Calculated properties

Crystal	Space group	System	Method	Result
Ti3InO	Cmcm, #63	-	r2SCAN+DMFT at 600 K with a fixed double counting, paramagnetic	charge gap of the paramagnetic DMFT solution 0.0 eV; correlation-induced mass enhancement calculated with DMFT 1.27; Sommerfeld parameter γ per f.u. in dynamical mean-field theory (DMFT) 8.7 mJ/(mol K²); instantaneous local moment (DFT+DMFT) 1.614 Bohr magnetons; long-time local moment from DMFT 0.23 Bohr magnetons
CsH2AsO4	Fdd2	-	r2SCAN+rVV10	K_0 27 GPa
Fe3CoAl4	P4/mmm, #123	-	r2SCAN+DMFT at 600 K with a fixed double counting, paramagnetic	charge gap of the paramagnetic DMFT solution 0.0 eV; largest equal-time local moment ⟨m_z²⟩^(1/2) from dynamical mean-field theory (DMFT) 1.88 Bohr magnetons; largest long-time local moment (z component, paramagnetic DMFT) 1.10 Bohr magnetons
Li2SnTe3	Cc, #9	-	r²SCAN	mean atomic volume 33 Å3/atom
Zr2Ga	I4/mcm	-	r²SCAN	shear elastic modulus 59 GPa; E 150 GPa
Ga4Ge3O12	P-1, #2	-	r2SCAN+rVV10	K_0 150 GPa
La2MnSb4	P-4m2	double counting: fixed, kelvin: 600	r2SCAN+DMFT at 600 K with a fixed double counting, paramagnetic	charge gap of the paramagnetic DMFT solution 0.0 eV; largest long-time local moment (z component, paramagnetic DMFT) 4.00 Bohr magnetons; largest equal-time local moment ⟨m_z²⟩^(1/2) from dynamical mean-field theory (DMFT) 4.10 Bohr magnetons
BiIrS	P213	-	derived from DFT (r2SCAN)	starting DFT (r2SCAN) gap for G0W0 1.02 eV
double perovskite Ba2YSbO6	Fm-3m	-	G0W0 from r2SCAN (with r2SCAN's spin-orbit coupling added)	smallest direct bandgap in single-shot GW (G₀W₀) with spin–orbit effects 6.34 eV; computed difference between the direct and fundamental band gaps (G0W0+SOC) 0.00 eV
Bi2Ge3Se6	R3m, #160	-	r²SCAN	magnetic moment 0.0 Bohr magnetons per atom
Ba2CdRuO6	Fm-3m, #225	-	r²SCAN	maximum local moment m_max 1.07 Bohr magnetons; saturation magnetic polarisation J_s 0.16 T; unsigned degree of spin polarisation at E_F 100 %; energy of the lowest non-ferromagnetic order relative to the ferromagnetic state 11 meV per magnetic atom
AuGaO2	P63/mmc	-	derived from the RPA on the volume (on r2SCAN's orbitals)	density calculated in the random-phase approximation 10.302 g/cc